Task: estimate the PBEsol ΔSCF on r2SCAN+rVV10 geometries result for a Hf atom (bonded to 4 F, and to 2 O of the surface) of intact adsorbed HfF4 on amorphous SiO2 with 4.1 Si-CH3 groups/nm² (coverage 0.69 per nm²) (remark: its lab check passed, but had no case like this; one small patch, and a learned potential made the glass; its calibration, in a metal, may not carry over; less sure for a transition metal in a compound).
Answer: Hf 4f7/2 binding energy (referenced to the vacuum level of the adsorbate-free surface, calibrated to one measured line) 21.94 eV

Task: estimate the r2SCAN+rVV10 result for t-BaTiO3(001) (space group P4mm) between Ir-terminated IrAl(001) electrodes in short circuit (17 cation planes thick, ending in TiO2, CsCl-type IrAl strained to fit the film, abrupt single-domain model, at the interface that the polarization points toward) (remark: not checked against measurements; the electrode is strained by up to 6.2%).
Answer: distance along the interface normal from the film's last cations to the 1st electrode layer 1.96 Å, buckling Δz of the first electrode plane 0.00 Å, total Bader charge in the interface-side half of the electrode slab 0.19 e/nm², average net Bader charge of the outermost O in the film -1.17 e and greatest out-of-plane protrusion of the film's O atoms past its interfacial cation layer -0.12 Å

Q: What does DD-r2SCAN give for a vacant oxygen site next to tin incorporated on the gallium sublattice in indium gallium zinc oxide [P2/m] (with its cations ordered, on the O site with 2 Ga + 2 Zn neighbours at a mean 1.99 Å, net spin 0 μB at charge +3 and 1 μB at charge +2, in a metastable form at charge +3) (remark: one charge is never the lowest (negative U); the pair isn't bound at some charges)?
A: The configuration coordinate displacement ΔQ for the +3/+2 transition is 5.35 amu^½ Å and the largest shift in atomic position between the relaxed +3 and +2 charge states is 0.40 Å.

Q: What does CCSD(T)//ωB97X-D3(BJ) give for the gas-phase dissociative ionization e⁻ + B(vinyl) → B + C2H3⁺ + 2 e⁻ (remark: not checked against measurements)?
A: The thermochemical onset at 0 K is 12.84 eV.